Compound, Space group, Case, Functional, Cell volume per atom [A^3/atom]
Cu3Si, P4/mmm, -, DFT-PBEsol, 11.5
N1 Sn1 Sr1, No. 129, -, optB88-vdW, 22.1
ordered CaGaAlSe1.5S2.5, No. 1, -, r2SCAN+rVV10, 23.7
Sb3 Se2, No. 139, -, SCAN+rVV10, 26.2
Mg1 P1 Rb1, No. 129, -, DFT-PBEsol, 26.1
Al1 Ga4 N4 P1, No. 8, -, DFT (r2SCAN), 12.6
F1 Ge1 H6 N1, No. 160, -, HSE06+D3, 10.4
Cs2 F6 Na1 Rh1, No. 225, -, DFT-PBEsol, 16.4
ordered PbS0.2Se0.6Te0.2, No. 160, -, PET-OMAD-S (machine-learned potential), 28.8
In5GaAs2Sb4, C2, +3% biaxial strain in the (001) plane, PET-OMAD-S (machine-learned potential), 32.2
In3 S2, No. 12, -, DFT (LDA), 23.1
Cu2 Mg3 Sn1, No. 123, -, DFT (r2SCAN), 18.0